[HSE06 on r2SCAN geometries] amorphous 2:1:3 indium-gallium-zinc oxide, Zn atom (bonded to 4 O at 1.89 to 2.00 Å), quenched sample no. 3, free of defects (remark: such values missed their lab check; a learned potential made the glass): ⁶⁷Zn NMR quadrupolar coupling parameter C_Q = -20.3 MHz
[HSE06 on r2SCAN geometries] a-InZnO (In:Zn = 1:2), Zn atom (bonded to 4 O; 3.69 Å from the defect) at an O vacancy holding two H (charge +2; as one H on metal and a hydroxyl; the missing O was bonded to 2 In and 2 Zn; nearest metals Zn at 1.9 Å, In at 2.4 Å, Zn at 2.7 Å, In at 2.7 Å and Zn at 3.1 Å) (remark: such values missed their lab check; a learned potential made the glass; the sign means little, as η is near 1): ⁶⁷Zn NMR quadrupolar coupling parameter C_Q = -14.9 MHz
[LAK on r2SCAN geometries] a-GaZnO (Ga:Zn = 1:2), Zn atom (bonded to 4 O; 2.67 Å from the defect) at an O vacancy holding two H (charge 0; as two H on metals; the missing O was bonded to 1 Ga and 3 Zn; nearest metals Zn at 2.0 Å, Ga at 2.2 Å, Zn at 2.3 Å, Zn at 2.3 Å and Ga at 3.3 Å) (remark: such values missed their lab check; a learned potential made the glass): ⁶⁷Zn NMR quadrupolar coupling parameter C_Q = -16.2 MHz
[LAK on r2SCAN geometries] amorphous In-Zn oxide (In:Zn = 1:5), Zn atom (bonded to 4 O; 3.73 Å from the defect) at an O vacancy (charge 0; the missing O was bonded to 1 In and 3 Zn; nearest metals In at 2.1 Å, Zn at 2.2 Å, Zn at 2.5 Å, Zn at 2.7 Å and Zn at 3.1 Å) (remark: such values missed their lab check; a learned potential made the glass; it may ionize in a larger cell): ⁶⁷Zn NMR quadrupolar coupling parameter C_Q = 27.0 MHz
[r²SCAN] a-InZnO (In:Zn = 1:3), Zn atom (bonded to 5 O at 1.96 to 2.13 Å), quenched sample no. 7, free of defects (remark: such values missed their lab check; a learned potential made the glass; the sign means little, as η is near 1): ⁶⁷Zn NMR quadrupolar coupling parameter C_Q = 10.3 MHz, quadrupole asymmetry parameter η = 0.90
[LAK on r2SCAN geometries] a-GaZnO (Ga:Zn = 1:1), Zn atom (bonded to 4 O; 3.95 Å from the defect) at interstitial H (charge -1; as H on metal; nearest metals Zn at 1.7 Å, Zn at 1.8 Å, Zn at 2.3 Å, Zn at 2.4 Å and Zn at 2.7 Å) (remark: such values missed their lab check; a learned potential made the glass; usually not the lowest form at this charge; includes a lasting rearrangement of the glass): ⁶⁷Zn NMR quadrupolar coupling parameter C_Q = 22.2 MHz
[LAK on r2SCAN geometries] amorphous 1:3:6 indium-gallium-zinc oxide, Zn atom (bonded to 4 O; 3.49 Å from the defect) at an O vacancy holding two H (charge +2; as one H on metal and a hydroxyl; the missing O was bonded to 1 Ga and 3 Zn; nearest metals Ga at 1.6 Å, Zn at 2.1 Å, Zn at 2.1 Å, Zn at 2.6 Å and In at 3.4 Å) (remark: such values missed their lab check; a learned potential made the glass): ⁶⁷Zn NMR quadrupolar coupling parameter C_Q = 13.9 MHz
[r²SCAN] a-GaZnO (Ga:Zn = 1:5), Zn atom (bonded to 4 O; 3.18 Å from the defect) at an O vacancy with one H 2.8 Å away (charge -1; as H on metal; the missing O was bonded to 1 Ga and 2 Zn; the metals nearest to the vacant site are Zn at 1.5 Å, Ga at 1.6 Å, Zn at 1.9 Å, Zn at 3.2 Å and Zn at 3.5 Å) (remark: such values missed their lab check; a learned potential made the glass; metals trap two of the electrons, and in HSE06 such forms are almost never as stable as charge +1): ⁶⁷Zn NMR quadrupolar coupling parameter C_Q = -19.2 MHz, quadrupole asymmetry parameter η = 0.83
[HSE06 on r2SCAN geometries] low-density non-crystalline InGaZnO₄ (mass density 5.53 g/cm³), Zn atom (neighbours O at 1.91, 1.96, 1.98 and 2.18 Å; nearest metal Ga at 2.78 Å; 3.26 Å from the defect) at an O vacancy (charge +2; the missing O was bonded to 1 In, 1 Ga and 2 Zn; nearest metals Zn at 1.5 Å, Ga at 2.3 Å, In at 2.4 Å, Ga at 3.2 Å and Zn at 3.3 Å) (remark: such values missed their lab check; a learned potential made the glass): ⁶⁷Zn NMR quadrupolar coupling parameter C_Q = 25.9 MHz, quadrupole asymmetry parameter η = 0.24
[r²SCAN] a-GaZnO (Ga:Zn = 2:1), Zn atom (bonded to 4 O; 3.18 Å from the defect) at interstitial H (charge -1; as H on metal; nearest metals Zn at 1.6 Å, Ga at 1.8 Å, Ga at 2.9 Å, Zn at 3.1 Å and Zn at 3.2 Å) (remark: such values missed their lab check; a learned potential made the glass; usually not the lowest form at this charge): ⁶⁷Zn NMR quadrupolar coupling parameter C_Q = -25.4 MHz, quadrupole asymmetry parameter η = 0.69
[HSE06 on r2SCAN geometries] a-InZnO (In:Zn = 2:1), Zn atom (bonded to 4 O; 2.61 Å from the defect) at interstitial H (charge -1; as a hydroxyl; nearest metals In at 2.4 Å, In at 2.5 Å, In at 2.6 Å, Zn at 2.6 Å and In at 2.9 Å) (remark: such values missed their lab check; a learned potential made the glass; the structure isn't a minimum in HSE06; it may ionize in a larger cell; metals trap two of the electrons, and in HSE06 such forms are almost never as stable as charge +1; includes a lasting rearrangement of the glass; the sign means little, as η is near 1): ⁶⁷Zn NMR quadrupolar coupling parameter C_Q = 16.4 MHz
[LAK on r2SCAN geometries] amorphous 1:1:2 indium-gallium-zinc oxide, Zn atom (bonded to 4 O; 3.48 Å from the defect) at interstitial H (charge -1; as a hydroxyl; nearest metals Zn at 2.4 Å, Zn at 2.4 Å, Zn at 2.5 Å, Zn at 2.8 Å and In at 2.9 Å) (remark: such values missed their lab check; a learned potential made the glass; it may ionize in a larger cell; metals trap two of the electrons, and in HSE06 such forms are almost never as stable as charge +1; includes a lasting rearrangement of the glass): ⁶⁷Zn NMR quadrupolar coupling parameter C_Q = -10.1 MHz